{"formula": "Pt2CoW", "sg": "I4/mmm, No. 139", "xc": "r²SCAN + SOC", "mL(Co) with the spin axis along [0 −0.03 1] [μB]": 0.088, "mL(Pt) with the spin axis along [0 −0.03 1] [μB]": 0.000, "mL(Co) with the spin axis along [0 1 0.01] [μB]": 0.059, "mL(Pt) with the spin axis along [0 1 0.01] [μB]": 0.005}
{"formula": "RuAgTeO6", "sg": "P-31c, No. 163", "xc": "r²SCAN + SOC", "mL(Ag) with the spin axis along [−0.06 0 1] [μB]": 0.004, "mL(Ru) with the spin axis along [−0.06 0 1] [μB]": -0.010, "mL(O) with the spin axis along [−0.06 0 1] [μB]": 0.003, "orbital moment μL of Ru with magnetisation parallel to [120] [μB]": 0.008}
{"formula": "RhFeMn2", "sg": "I-4m2, No. 119", "xc": "r²SCAN + SOC", "mL(Fe) with spins along the c direction [μB]": 0.060, "mL(Rh) with spins along the c direction [μB]": 0.024, "mL(Fe) with spins along the a direction [μB]": 0.068, "mL(Rh) with spins along the a direction [μB]": 0.032}
{"formula": "GaZn6Mn", "sg": "Amm2, No. 38", "xc": "r²SCAN + SOC", "mL(Mn) with the spin axis along [0 1 −0.58] [μB]": 0.014, "mL(Mn) with spins along the a direction [μB]": 0.010}
{"formula": "Al2MnCr3", "sg": "P4mm, No. 99", "xc": "r²SCAN + SOC", "mL(Mn) with spins along the c direction [μB]": 0.012, "mL(Mn) with spins along the a direction [μB]": 0.011}
{"formula": "Ni6CrNb", "sg": "Pmm2, No. 25", "xc": "r²SCAN + SOC", "orbital magnetic moment of chromium with spins along the b axis [μB]": 0.012, "mL(Cr) with spins along the c direction [μB]": 0.002}
{"formula": "RhCoNb", "sg": "Ima2, No. 46", "xc": "r²SCAN + SOC", "mL(Rh) with spins along the c direction [μB]": 0.004}
{"formula": "TaMnBa2O6", "sg": "I4/mmm, No. 139", "xc": "r²SCAN + SOC", "mL(Mn) with spins along the c direction [μB]": -0.030, "orbital moment μL of Mn with magnetisation parallel to [1 −1 0] [μB]": -0.004}
{"formula": "Eu2SrI6", "sg": "P-31m, No. 162", "xc": "r²SCAN + SOC", "mL(Eu) with spins along the c direction [μB]": -0.003, "mL(I) with spins along the c direction [μB]": 0.003, "orbital moment μL of Eu with magnetisation parallel to [1 −1 0] [μB]": -0.004, "orbital moment μL of I with magnetisation parallel to [1 −1 0] [μB]": 0.003}
{"formula": "CrMnLaSr3O8", "sg": "Amm2, No. 38", "xc": "r²SCAN + SOC", "mL(Mn) with spins along the c direction [μB]": -0.012, "orbital magnetic moment of manganese with spins along the b axis [μB]": -0.012}
{"formula": "FePt6Au", "sg": "P4/mmm", "xc": "r²SCAN + SOC", "mL(Fe) with spins along the c direction [μB]": 0.079, "mL(Au) with spins along the c direction [μB]": 0.000, "mL(Fe) with spins along the a direction [μB]": 0.068, "mL(Au) with spins along the a direction [μB]": -0.005}
{"formula": "Co3CrV2", "sg": "Cmmm, No. 65", "xc": "r²SCAN + SOC", "mL(Cr) with spins along the c direction [μB]": -0.009, "mL(Cr) with spins along the a direction [μB]": -0.010}
{"formula": "CoMn", "sg": "Imma, No. 74", "xc": "r²SCAN + SOC", "mL(Mn) with spins along the c direction [μB]": 0.014, "mL(Mn) with spins along the a direction [μB]": 0.010}
{"formula": "Co6HfP4", "sg": "P-6m2, No. 187", "xc": "r²SCAN + SOC", "mL(Hf) with spins along the c direction [μB]": -0.014}
{"formula": "Ir2MnMg", "sg": "P4/mmm, No. 123", "xc": "r²SCAN + SOC", "mL(Ir) with spins along the a direction [μB]": 0.014}
{"formula": "Zn2NiMn", "sg": "I4/mmm, No. 139", "xc": "r²SCAN + SOC", "mL(Mn) with spins along the c direction [μB]": 0.015, "mL(Ni) with spins along the c direction [μB]": 0.018, "mL(Mn) with spins along the a direction [μB]": 0.011}
{"formula": "CrCe2N3", "sg": "Immm, No. 71", "xc": "r²SCAN + SOC", "mL(Ce) with the spin axis along [−0.10 1 0] [μB]": -0.032, "mL(Cr) with the spin axis along [−0.10 1 0] [μB]": -0.039, "mL(Ce) with the spin axis along [1 0.08 0] [μB]": -0.018, "mL(Cr) with the spin axis along [1 0.08 0] [μB]": -0.034}
{"formula": "Co2YGeP", "sg": "I4mm, No. 107", "xc": "r²SCAN + SOC", "mL(Y) with spins along the c direction [μB]": -0.004, "mL(Y) with spins along the a direction [μB]": -0.006, "mL(Co) with spins along the a direction [μB]": 0.022}
{"formula": "KMnBi", "sg": "P4/nmm", "xc": "r²SCAN + SOC", "mL(Mn) with spins along the c direction [μB]": 0.082, "mL(Mn) with spins along the a direction [μB]": 0.059}
{"formula": "VAu8", "sg": "I4/mmm", "xc": "r²SCAN + SOC", "mL(V) with spins along the a direction [μB]": 0.061, "mL(V) with the spin axis along [0 −0.54 1] [μB]": 0.034}
{"formula": "Ga5Ir6Ni", "sg": "Immm, No. 71", "xc": "r²SCAN + SOC", "orbital magnetic moment of nickel with spins along the b axis [μB]": 0.030, "mL(Ni) with spins along the a direction [μB]": 0.005}
{"formula": "NiRh2Si", "sg": "Fm-3m, No. 225", "xc": "r²SCAN + SOC", "orbital moment μL of Rh with magnetisation parallel to [1 1 −1] [μB]": 0.010, "orbital moment μL of Rh with magnetisation parallel to [1 −1 0] [μB]": 0.010}
{"formula": "InMn2AgTe4", "sg": "I-42m, No. 121", "xc": "r²SCAN + SOC", "mL(Mn) with spins along the c direction [μB]": 0.025, "mL(Mn) with spins along the a direction [μB]": 0.026}
{"formula": "FeLa2N2", "sg": "I4/mmm, No. 139", "xc": "r²SCAN + SOC", "mL(La) with spins along the c direction [μB]": -0.004, "mL(La) with spins along the a direction [μB]": -0.007}